{"compound": "Ga3B2As4Sb", "space_group": "R3m, no. 160", "system": "(0001) biaxial strain, ε = +1%", "method": "PBE", "out-of-plane strain ε⊥ for the (0001) orientation [%]": -0.363}